First-principles data

Compound	Case	Method	Remark	Transition level above valence band of Si0.75Ge0.25 (+1/0) [eV]	Transition level above valence band of Si0.75Ge0.25 (0/-1) [eV]
interstitial H near the interface of SiO2 on Si0.75Ge0.25(001) strained to Si	1.0 Å into the amorphous SiO2 from interface 2, bonded to 1 O at charge +1, bonded to 1 Si at charge -1	TASK	one site in one model; a metastable level in HSE06; its rebonding leaves an atom further out short of a bond; the same calculation in HSE06 missed its lab check	0.03	0.55